Calculated properties

crystal	space group	case	theory	remark	result	lab value
TlAuSe	Pmma	-	r2SCAN meta-GGA	-	volume 28.6 Å³/atom	-
Fe3CrO6	Cm, no. 8	-	LDA+U, by the generalised Bloch theorem	-	GBT spin-spiral energy gain ΔE vs. the lowest collinear state 13.0 meV per magnetic atom	-
Ti3Cr2PdGe3	Amm2, no. 38	-	r2SCAN meta-GGA	-	bulk elastic modulus 121 GPa	-
Os2FeSi	Fm-3m, no. 225	-	r2SCAN meta-GGA	-	density 14.94 g/cc; E_coh per atom 6.56 eV/atom; N(EF) 0.547 per eV per atom	-
Y3Co6Al2	Im-3m, no. 229	double counting: fixed, bands: r2scan, kelvin: 600	r2SCAN+DMFT at 600 K with a fixed double counting, paramagnetic	-	energy gap from paramagnetic DMFT 0.0 eV; max. long-lived local moment mz (DMFT, PM phase) 0.35 Bohr magnetons; largest instantaneous local magnetic moment along one axis from DMFT 1.44 Bohr magnetons	-
Nb3As4	Cm, no. 8	-	r2SCAN+rVV10	-	volume 17.7 Å³/atom	-
Tm2S3	Pnma	-	r2SCANh	-	density 7.02 g/cc; decomposition energy ΔEd (compound minus competing phases) 32 meV per atom	density = 6.83 g/cm³ (III, Sb2S3 type, single crystal, directly measured density)
Bi2Sb3P3	P-1, no. 2	-	r2SCAN+rVV10	-	density 6.49 g/cc; decomposition energy ΔEd (compound minus competing phases) 31 meV per atom; E_coh per atom 2.99 eV/atom; N(EF) 0.08 per eV per atom	-
Fe2CoRhAl4	R-3m, no. 166	double counting: fixed, bands: pbesol, kelvin: 600	PBEsol+DMFT at 600 K with a fixed double counting, paramagnetic	-	energy gap from paramagnetic DMFT 0.0 eV; DMFT mass enhancement 1.45; γ_DMFT per f.u. 15.2 mJ/(mol K²); max. long-lived local moment mz (DMFT, PM phase) 0.37 Bohr magnetons; largest instantaneous local magnetic moment along one axis from DMFT 1.65 Bohr magnetons	-
CuNi2O3	Ama2, no. 40	-	r2SCAN+U	-	total magnetic moment per atom 0.00 μB/atom	-
(10-11) Na6Cd2O2(O2)3 surface	R3m, no. 160	-	r2SCAN meta-GGA	-	E_surf 0.69 J/m^2	-
BiRu2O5	Pnma, no. 62	-	r2SCAN+rVV10	-	density 9.08 g/cc; decomposition energy ΔEd (compound minus competing phases) 73 meV per atom; E_coh per atom 4.93 eV/atom; N(EF) 0.34 per eV per atom	-
BaZn4O5	P1, no. 1	-	r2SCAN meta-GGA	-	volume 13.9 Å³/atom	-
(221) Mn2CoZn surface	P42/mnm, no. 136	-	r2SCAN meta-GGA	-	E_surf 1.76 J/m^2	-
Ga2TaSe5	P63/mmc, no. 194	-	r2SCAN+rVV10	-	heat of formation -0.65 eV/atom	-
EuPtTiTe5	Cm, no. 8	-	r2SCAN meta-GGA	the magnetic order is undecided	total magnetic moment per atom 0.88 μB/atom	-